First-principles data

the Σ3 (110)/(114)[1-10] asymmetric tilt grain boundary in diamond-cubic C by DFT (r2SCAN) (remark: may depend on the cell's size) => nearest-neighbor C-C distance 1.43 Å
atomic H adsorbed on Al-terminated θ-CuAl2(001) precovered with 2.2 acac per nm², 1.83 nm² cell, acac: acetylacetonate by r²SCAN+rVV10//rev-vdW-DF2 (remark: the same calculation in rev-vdW-DF2 missed its lab check on clean surfaces; the layer has a lower arrangement that the search missed) => formation energy w.r.t. H2 gas -0.44 eV
beta-Si3N4, Ta_i center, charge +2, spin 3/2, about S6 symmetry, nucleus: N with 3 Si at 1.70 to 1.74 Å, 4.47 Å from the atom with the most spin, mean of 6 alike by r²SCAN on HSE06 geometries => C_Q(¹⁴N) -2.37 MHz, site spin magnetisation (Voronoi-cell integration) 0.004 electrons
inward diffusion of P at the Al-terminated γ-TiAl(110) surface, indices of the four-atom cell, 1.5 P atoms/nm², from its most stable site on the surface to that up to 2.15 Å deep by rev-vdW-DF2 (remark: not checked against measurements; the saddle leads to a state with a displaced host atom) => overall ΔE‡ (no ZPE correction) 1.97 eV, zero-point vibrational energy (ZPVE) correction to the barrier height 0 eV, kinetic prefactor (300 °C) 1.9e+12 s⁻¹
aqueous reaction H2O + H14Si9 (SMILES [SiH2]1[SiH]2[SiH2][SiH]3[SiH2][SiH]1[SiH2][SiH]3[SiH2]2) → H16OSi9 (SMILES O[SiH]1[SiH2][SiH]2[SiH2][SiH]([SiH3])[SiH2][SiH]1[SiH2]2), undissociated molecules at 1 mol/L in pure water, no explicit solvent by PBE0-D3(BJ)/SMD//B3LYP-D4 (remark: checked against only a few measurements) => change in Gibbs energy on reaction at 25 °C -21.0 kJ/mol
amorphous Ga2O3, Ga atom (neighbours O at 1.89, 1.90, 1.91, 1.95 and 1.99 Å; nearest metal Ga at 2.85 Å; 4.05 Å from the defect) at an O vacancy (charge +1; the missing O was bonded to 3 Ga; nearest metals Ga at 1.7 Å, Ga at 1.7 Å, Ga at 2.5 Å, Ga at 3.1 Å and Ga at 3.1 Å) by HSE06 on r²SCAN geometries (remark: not checked against measurements; a learned potential made the glass; this method's Ga and In couplings were 30 to 70% too small in two measured radicals; the isotropic part lacks core polarization; this form is never the stable one in HSE06) => ⁶⁹Ga isotropic hyperfine coupling constant 45.5 MHz, ⁶⁹Ga hyperfine tensor eigenvalue closest to zero 43.6 MHz, principal value of A(⁶⁹Ga) with the second-largest magnitude 43.9 MHz, ⁶⁹Ga HFC tensor principal value of greatest magnitude 49.0 MHz
unimolecular decomposition of SiF4(NH3)(g) to SiF3(NH3)(g) and F(g) by PBE0-D3(BJ)//ωB97X-D3(BJ) (remark: not checked against measurements) => D_0 6.59 eV
surface dissociation step CH3Cl* + * → CH3* + Cl* on Ni/Si-terminated NiSi(111) by r²SCAN+rVV10//rev-vdW-DF2 (remark: not checked against measurements) => reaction energy for separately adsorbed reactants and products -2.77 eV
gaseous Mn(allyl)2, name: bis(allyl)manganese by B2GP-PLYP-D3(BJ)//ωB97X-D3(BJ) (remark: a ground state's spin is unsure; spin-contaminated) => E_el(S = 5/2) − E_el(S = 3/2) 0.16 eV
amorphous SiO2 with 4.1 OH/nm², reaction OH* + nPrCOOH → C4H7O2* + H2O (nPrCOOH = butanoic acid), 1.45 nm² cell by optB88-vdW//r²SCAN+rVV10 (remark: not checked against measurements; one patch of a glass that a learned potential made; the slab has a lower form) => reaction energy to the adsorbed products, relative to the separated reactants -0.85 eV, reaction energy including product desorption, relative to the separated reactants -0.20 eV, energy cost of desorbing the volatile by-product 0.65 eV
La on Zr's site in a stack of monoclinic ZrO2(010) between TiN(001) electrodes, 2.7 Å from the electrode's outer plane at interface 1, at a site bonded to 1 N + 6 O, 9.2×10¹³ per cm² by LAK (remark: one site in one model) => Bader charge transfer from defect to electrode, in electrons gained by the electrode -0.46, QTAIM atomic charge of La 2.19 e
CH3C(CH2)(O)C(CH2)CH2 adsorbed on Ru(10-11) by rev-vdW-DF2 => q_ads (Bader) -1.05 e, change in work function due to adsorption of one adsorbate per 0.93 nm² -0.88 eV, largest harmonic frequency of the adsorbed species 3061 cm-1